First-principles data

* BaPtSi (P213), point defect Vac_Pt⁰, periodic cell with 24 atoms: DFT (PBE) electronic DOS in a window of about ±0.4 eV centered on the Fermi energy 0.351 states/eV per atom
* monoclinic GaTe, two-dimensional crystal, 3-layer: PBE+D3(BJ) CBM depth below vacuum 3.72 eV
* HfZrO4 (I-4m2), (100) surface, 8.0 Å film: vdW-DF-C09 (remark: doubtful: it includes the strain energy of another functional's geometry) specific surface energy 1.22 J m-2
* TaNbRu2 (P4/mmm): DFT (PBE) cell parameter a 3.055 Å, lattice parameter c 6.891 Å, mass per unit volume 12.29 g cm⁻³, mean NN distance 2.725 Å, minimum atomic pair distance r_min 2.686 Å
* 4H-SnS2 (P63mc), sheet, 2 layers: PBEsol+D3(BJ) ionization potential (IP) 6.62 eV; vs experiment: SnS2 (P-3m1): ionisation energy 6.44 eV (single crystal, 300 K, slight surface contamination, possible band bending, XPS)
* InGaAl2N4 (P3m1), (11-20) surface, 8.1 Å film: DFT (PBE) mean NN distance 1.903 Å, slab thickness between the outermost nuclei 7.133 Å, minimum atomic pair distance r_min 1.800 Å
* Sn2Si5C5 (Cm): DFT-LDA calculated bandgap 0.00 eV
* (010) TiNbSi2 surface (Cmmm), 6.7 Å thick film: DFT-LDA electronic DOS in a window of about ±0.2 eV centered on the Fermi energy 0.823 states/eV per atom
* VCo2Si (Fm-3m): DFT (PBE) avg. Fermi velocity vF 1.900 10⁵ m/s, maximum local spin moment 1.096 μB
* PbZr3O4F6 (Fm-3m), point defect Vac_Zr⁰, 28-atom supercell, referenced to the pure elements: DFT (PBE) (remark: doubtful: it includes the strain energy of another functional's geometry) formation energy E_f 16.41 eV
* HfZrTiN3 (P3m1): DFT (PBEsol) lowest zone-centre optic mode frequency (negative when imaginary) 130.3 1/cm
* (111) Au surface (Fm-3m), 4.7 Å thick film: DFT (PBE) work function φ 5.35 eV; vs experiment: work function 5.33 eV (single crystal, (111) face, recommended from several methods)
* (010) BaGa2As2 surface (P21/c), 9.9 Å thick film: HSE06@PBE ionization potential (IP) 3.69 eV
* (11-20) Mg2SSe surface (R3m), 18.2 Å thick film: DFT-LDA ionization potential (IP) 6.39 eV
* (100) Li2Au5 surface (C2/m), 9.4 Å thick film: DFT (PBEsol) (remark: doubtful) electronic DOS in a window of about ±0.2 eV centered on the Fermi energy 0.266 states/eV per atom
* CdI2-type MgBr2 (P-3m1), point defect Se_Br, -0.5% (0001) epitaxial strain, dopant fraction 1/18: vdW-DF-cx net magnetic moment of the simulation cell (spin only) 1 μB, maximum local spin moment 0.686 μB
* PtNiGe2 (Pmc21): DFT (PBE) electronic DOS in a window of about ±0.2 eV centered on the Fermi energy 0.277 states/eV per atom
* (001) rocksalt AgCl surface (Fm-3m), 21.8 Å thick film: DFT (PBEsol) specific surface energy 0.20 J m-2
* beta-Cu2P2O7: DFT (PBE) cell parameter a 7.205 Å, length of lattice vector b 8.228 Å, lattice parameter c 4.697 Å, mass per unit volume 3.865 g cm⁻³, mean NN distance 1.612 Å, lattice angle β of the conventional cell 111.7 °; vs experiment: Cu2P2O7 (C2/c): density 4.15 g/cm³
* TaNO (C2/m), (001) surface, 6.4 Å film: DFT (PBE) specific surface energy 1.07 J m-2
* BaSrBi5Sb (P4/mmm): LDA (VWN) (remark: doubtful: it includes the strain energy of another functional's geometry) excess enthalpy over a mechanical mixture of P4/mmm BaSrBi6 and P4/mmm BaSrSb6 -3.180 meV atom⁻¹
* MoSi3C4 (P3m1), point defect Vac_Mo⁰, periodic cell with 32 atoms: r2SCAN meta-GGA avg. 1NN radial relaxation around the defect (+ outward, − inward) 0.133 Å, displacement d_max of the most displaced host atom 0.167 Å
* Ga2SeS (P3m1), two-dimensional crystal, 2-layer: HSE06@PBE calculated bandgap 2.54 eV
* WC-type TaC: DFT (PBE) electronic DOS in a window of about ±0.4 eV centered on the Fermi energy 0.720 states/eV per atom
* CdZn2O3 (Cm), point defect Mn_Zn (site 4 of 4), Mn doping level: 8.33%: DFT (PBEsol) (remark: doubtful: the moment doesn't fit the electron count, so bands are partly filled on this k-mesh) net magnetic moment of the simulation cell (spin only) 4.481 μB, maximum local spin moment 3.433 μB
* (10-10) SnGe3 surface (P-3m1), hydrogen-terminated film, 7.2 Å thick: r2SCAN meta-GGA slab thickness between the outermost non-H nuclei 6.050 Å, smallest separation between two non-hydrogen atoms 2.444 Å
* (001) rocksalt TlBr surface, 13.5 Å thick film: DFT (PBE) CBM depth below vacuum 2.76 eV
* PdTa2S3Se3 (Cm), neutral Ta vacancy (next to 3 S and 4 Se), 27-atom cell, from the pure elements: r2SCAN+D3(BJ) formation energy E_f 6.27 eV
* CoFe, film with its surfaces parallel to the (110) planes, thickness ≈ 8 Å, Ga substituted for the outermost Fe: RPBE magnetic moment per atom 1.31 Bohr magnetons per atom
* AlInP2 (P-4m2): DFT (PBEsol) bulk modulus B0 77 GPa
* (11-20) MgZnO2 surface (R-3m), 7.5 Å thick film: DFT (PBEsol) CBM depth below vacuum 3.78 eV
* GeCSi6 (Cm), (010) surface, 5.5 Å film: DFT (PBEsol) (remark: doubtful: the cells may differ in a second way, such as a distortion that only some of them made, so their differences needn't come from the stated change) specific surface energy 1.25 J m-2